DFT results

Formula & Symmetry & System & Functional & Remark & Result \\
\hline
CoSeS & #198 & - & r2SCAN & - & atomic volume 14.9 Å³ per atom \\
TiMo3 & Fm-3m & Sc substituting for Ti, 1 in 8 & HISS & - & DOS within ~0.4 eV of E_F 0.718 states/eV per atom \\
RbLuO2 & #194 & (11-20) slab, 8.5 Å thick film & r2SCAN & - & ionization potential (IP) 2.94 eV \\
TiCrAl6 & #123 & - & PBEsol & - & a-axis lattice constant 3.791 Å; c-axis lattice parameter 8.285 Å; theoretical density 3.650 g/cm3; average distance from each atom to its closest neighbor 2.681 Å; mean Al–neighbor distance (12 nearest neighbors) 2.766 Å \\
Mg2ScPd3 & #123 & neutral palladium-on-magnesium antisite, supercell size: 24 atoms & WC & - & DOS within ~0.4 eV of E_F 0.438 states/eV per atom \\
ramsdellite titania & - & copper on the titanium site, site fraction 1/8 & SevenNet-0 (machine-learned potential) & - & substitutional energy 9.12 eV \\
Ca4N2BrI & R-3m & (11-20) surface, 5.6 Å film & r2SCAN & - & E_surf 0.85 J/m² \\
SrB2MnO6 & R-3 & neutral Sr vacancy, 40-atom cell & SCAN+rVV10 & - & total magnetization of the cell 9.999 μ_B; largest on-site spin moment 2.810 μ_B \\
disilver trioxide (Ag2O3) & #43 & (110) slab, 12.1 Å thick film & LDA & doubtful: it includes the strain energy of another functional's geometry & E_surf 1.66 J/m² \\
Y6GeTe3Se2 & #12 & (010) slab, 12.4 Å thick film & r2SCAN & - & average distance from each atom to its closest neighbor 2.879 Å; separation of the film's two opposite outermost atomic planes 10.96 Å; min. internuclear distance 2.737 Å \\
Na3SmBr6 & #148 & (11-20) slab, 3.7 Å thick film & PBEsol & - & largest on-site spin moment 5.228 μ_B \\
CaPdIn2 & Cmcm & (001) surface, 7.7 Å film & vdW-DF3-opt1 & - & E_vac − E_F 4.00 eV \\